{"formula": "Ta2Mo2S7Te", "sg": "P3m1, #156", "case": "neutral antisite Ta on the Mo sublattice (site 2 of 2), simulation box of 36 atoms", "xc": "r2SCAN+rVV10", "DOS within ~0.4 eV of E_F [states/eV per atom]": 0.469}